Simulation summary

Formula	Case	Method	Remark	Most stable defect charge state with the Fermi energy at the amorphous InGa<sub>3</sub>Zn<sub>2</sub>O<sub>8</sub> valence-band edge [e]	Thermodynamically stable charge state for E<sub>F</sub> at the a-InGa<sub>3</sub>Zn<sub>2</sub>O<sub>8</sub> CBM [e]
In substituting for Hf near the a-HfO<sub>2</sub>/a-InGa<sub>3</sub>Zn<sub>2</sub>O<sub>8</sub> interface	distance to interface 2 = 5.7 Å, in a-HfO<sub>2</sub>, O coordination number 7	r2SCAN meta-GGA	one site in one model; shallow levels aren't counted; includes a wider rearrangement of the stack	1	-1